Crystal & Space group & System & Theory & Remark & Result \\
\hline
Sr2Cu3Al6 & P-62m, hexagonal & (10-10) facet, 20.1 Å thick film & GGA-PBEsol & doubtful & electronic density of states near the Fermi level (within about 0.2 eV) 0.362 states/eV per atom \\
Sb3Se4 & R-3m, rhombohedral & - & MS0 & - & electronic density of states near the Fermi level (within about 0.2 eV) 0.408 states/eV per atom \\
Mg2YGa4 & C2/c, monoclinic & (001) facet, 8.7 Å thick film & LDA & - & electronic density of states near the Fermi level (within about 0.2 eV) 0.553 states/eV per atom \\
Co5Pt6Cu & - & (010)-oriented film, ~11 Å thick ({110} of the parent tetragonal lattice), outermost Co replaced by Fe & HISS & doubtful: the run may have ended in a false, metastable or unconverged electronic or spin state & electronic density of states near the Fermi level (within about 0.2 eV) 0.235 states/eV per atom; spin polarization near E_F -9.58 % \\
Hf2NbC3 & I4/mmm & - & HSE & - & electronic density of states near the Fermi level (within about 0.2 eV) 0.174 states/eV per atom \\
Ni2GaS3 & Cc, monoclinic & (010) facet, 16.2 Å thick film & HISS & - & electronic density of states near the Fermi level (within about 0.2 eV) 0.160 states/eV per atom \\
rhombohedral La2CoMnO6 & - & (11-20) facet, 10.9 Å thick film & GGA-PBEsol & - & electronic density of states near the Fermi level (within about 0.2 eV) 0.410 states/eV per atom; spin polarization near E_F -35.29 %; maximum spin magnetic moment on a single atom 2.881 μB \\
ZrCuGa & Pnma, orthorhombic & (010) facet, 4.1 Å thick film & GGA-PBEsol & - & electronic density of states near the Fermi level (within about 0.2 eV) 0.951 states/eV per atom \\
Nb2V3Al & P6_3/mmc, hexagonal & (10-10) facet, 12.7 Å thick film & SG4 & - & electronic density of states near the Fermi level (within about 0.2 eV) 1.177 states/eV per atom \\
Co3PtNi2 & C2/m, monoclinic & (110) facet, 9.7 Å thick film & r2SCAN+rVV10 & - & electronic density of states near the Fermi level (within about 0.2 eV) 0.877 states/eV per atom; spin polarization near E_F -70.78 %; maximum spin magnetic moment on a single atom 2.201 μB \\
RuSn4 & Ccce, orthorhombic & - & r²SCAN & doubtful & electronic density of states near the Fermi level (within about 0.2 eV) 0.469 states/eV per atom \\
VPtB & Cmcm & (100) surface, 9.3 Å film & SOGGA & - & electronic density of states near the Fermi level (within about 0.2 eV) 0.704 states/eV per atom \\
PdAu2Al6 & Immm & (001) surface, 12.6 Å film & optB86b-vdW & - & electronic density of states near the Fermi level (within about 0.2 eV) 0.395 states/eV per atom \\
SrTaIr & P4/nmm & (100) surface, 4.5 Å film & r²SCAN & doubtful & electronic density of states near the Fermi level (within about 0.2 eV) 1.028 states/eV per atom \\
Ti2Mo2Rh & I4/mmm, tetragonal & - & OFR2 & - & electronic density of states near the Fermi level (within about 0.2 eV) 0.433 states/eV per atom \\
PdGeBi & C2/m, monoclinic & (001) facet, 15.0 Å thick film & GGA-PBEsol & - & electronic density of states near the Fermi level (within about 0.2 eV) 0.426 states/eV per atom \\
Ti8Al & I4/mmm & - & r²SCAN & - & electronic density of states near the Fermi level (within about 0.2 eV) 1.105 states/eV per atom \\
SrInSn4 & Immm, orthorhombic & (010) facet, 7.0 Å thick film & HSE & - & electronic density of states near the Fermi level (within about 0.2 eV) 0.342 states/eV per atom \\
FeSn4 & P4/mcc & (101) surface, 6.4 Å film & GGA-PBEsol & - & electronic density of states near the Fermi level (within about 0.2 eV) 0.540 states/eV per atom; spin polarization near E_F 5.05 %; maximum spin magnetic moment on a single atom 1.882 μB \\
ScAuSi & P-6m2, hexagonal & (11-20) facet, 6.3 Å thick film & LDA & - & electronic density of states near the Fermi level (within about 0.2 eV) 0.545 states/eV per atom \\
PdCo2NiGe2 & P3m1, trigonal & (11-20) facet, 4.0 Å thick film & HISS & - & electronic density of states near the Fermi level (within about 0.2 eV) 0.281 states/eV per atom; spin polarization near E_F 11.84 %; maximum spin magnetic moment on a single atom 1.931 μB \\
CuGaSn & R-3m & - & r²SCAN & - & electronic density of states near the Fermi level (within about 0.2 eV) 0.343 states/eV per atom \\
Ni4Zn & I4/m, tetragonal & (101) facet, 8.9 Å thick film & optPBE-vdW & - & electronic density of states near the Fermi level (within about 0.2 eV) 1.406 states/eV per atom; spin polarization near E_F -62.01 %; maximum spin magnetic moment on a single atom 0.525 μB \\
Hf4Ru3Ir & I4/mmm, tetragonal & (100) facet, 11.4 Å thick film & r²SCAN & - & electronic density of states near the Fermi level (within about 0.2 eV) 0.487 states/eV per atom \\